DFT results

Ti$_{4}$Ni$_{4}$Ge$_{7}$ (101) in #139, ISPIN = 1; GGA-PBEsol; surface energy per unit area 1.67 J/m2
Cu2B2Se3S in C2, (210) surface; r2SCAN meta-GGA; surface energy per unit area 0.39 J/m2